At the GGA-PBE level, Ga substituting for Fe in a sheet of FeI2 (under +0.5% of biaxial strain in its plane, 14.3% Ga) (remark: not the ground state; doubtful: the average over energy may be far from the value at the Fermi level itself, and can even change the other way) shows an average DOS within approximately ±0.4 eV of the Fermi level of 0.774 states/eV per atom.
At the r²SCAN level, Ge substituting for Si in ZrCuSiAs [P4/nmm] (under +2% of biaxial strain in the (001) plane (on the ordered crystal's own axes), 12.5% Ge) shows an average DOS within approximately ±0.4 eV of the Fermi level of 0.160 states/eV per atom.
According to GGA-PBE, orthorhombic Cu4Mn2SnPtS8 [Amm2, #38] has an average DOS within approximately ±0.4 eV of the Fermi level of 0.417 states/eV per atom, a spin polarization near EF of 28.59 % and a maximum local spin moment of 3.433 μB.
According to GGA-PBE, Ge substituting for Co in NiCo2S4 [I41/amd] (1 in 8) has an average DOS within approximately ±0.4 eV of the Fermi level of 0.564 states/eV per atom.
At the GGA-PBEsol level, the neutral Va_Si defect (next to 2 Ge, 3 Si and 5 W) in orthorhombic W3Ge2Si4 [Fmm2, #42] (27-atom host supercell) shows an average DOS within approximately ±0.4 eV of the Fermi level of 0.340 states/eV per atom.
At the GGA-PBE level, the neutral Va_Pb defect in cubic KPb2 [Fd-3m, #227] (24-atom host supercell) shows an average DOS within approximately ±0.4 eV of the Fermi level of 0.447 states/eV per atom.
At the r²SCAN level, Nb substituting for Ti in LaTiSi2 [Pmc21] (25% Nb) shows an average DOS within approximately ±0.4 eV of the Fermi level of 0.662 states/eV per atom.
At the GGA-PBE level, the neutral Va_Si defect (site 2 of 2) in orthorhombic GdScSi2 [Amm2, #38] (28-atom host supercell) shows an average DOS within approximately ±0.4 eV of the Fermi level of 0.731 states/eV per atom, a spin polarization near EF of -11.42 %, a M_tot per cell of 50.81 μB and a maximum local spin moment of 7.005 μB.
According to SCAN, orthorhombic Ti2NbVSi8 [C222, #21] has an average DOS within approximately ±0.4 eV of the Fermi level of 0.303 states/eV per atom.
According to r²SCAN, the neutral Va_Mo defect in tetragonal MoAl2 [P4/mmm, #123] (36-atom host supercell) has an average DOS within approximately ±0.4 eV of the Fermi level of 0.443 states/eV per atom.
At the GGA-PBE level, the Au_Cu defect in cubic Cu3Pt [Pm-3m, #221] (1 of 24 replaced) shows an average DOS within approximately ±0.4 eV of the Fermi level of 0.407 states/eV per atom.
According to PBE+D3(BJ), trigonal NbWS2Te2 [P3m1, #156] (remark: doubtful) has an average DOS within approximately ±0.4 eV of the Fermi level of 0.465 states/eV per atom.
According to r²SCAN, the Sb_Te defect (next to 3 W) in trigonal WHfS2Te2 [P3m1, #156] (1 of 8 replaced) has an average DOS within approximately ±0.4 eV of the Fermi level of 0.460 states/eV per atom.
According to GGA-PBEsol, L12 PdNi3 [Pm-3m] has an average DOS within approximately ±0.4 eV of the Fermi level of 1.510 states/eV per atom, a spin polarization near EF of -62.46 % and a maximum local spin moment of 0.741 μB.
At the PW91 level, trigonal TaSi2 [P3212, #153] shows an average DOS within approximately ±0.4 eV of the Fermi level of 0.301 states/eV per atom.
According to LDA (VWN), purple plague (Al2Au) [Fm-3m, #225] has an average DOS within approximately ±0.4 eV of the Fermi level of 0.298 states/eV per atom.
At the GGA-PBEsol level, cubic LiPd2Sn [Fm-3m, #225] shows an average DOS within approximately ±0.4 eV of the Fermi level of 0.416 states/eV per atom.
According to r²SCAN, a neutral S vacancy in TaSTe [I-4m2] (24-atom cell) (remark: doubtful) has an average DOS within approximately ±0.4 eV of the Fermi level of 0.611 states/eV per atom.
According to r2SCAN+SOC, trigonal Pt3NiAl6 [P3m1, #156] has an average DOS within approximately ±0.4 eV of the Fermi level of 0.197 states/eV per atom.
At the LDA level, monoclinic HfZr2TiSi3Ge [Pm, #6] shows an average DOS within approximately ±0.4 eV of the Fermi level of 0.355 states/eV per atom.
According to GGA-PBEsol, the Ga_Au defect in hexagonal AuAg3 [P63/mmc, #194] (1 of 6 replaced) (remark: doubtful) has an average DOS within approximately ±0.4 eV of the Fermi level of 0.251 states/eV per atom.
According to GGA-PBEsol, the neutral Hf_Re defect in trigonal HfReSi [P31m, #157] (27-atom host supercell) has an average DOS within approximately ±0.4 eV of the Fermi level of 0.370 states/eV per atom.
According to GGA-PBEsol, ZrTa2C3 [P2/m] has an average DOS within approximately ±0.4 eV of the Fermi level of 0.299 states/eV per atom.
According to r²SCAN, F substituting for C in Nb4WCN4 [P3m1] (1 in 4) has an average DOS within approximately ±0.4 eV of the Fermi level of 0.195 states/eV per atom.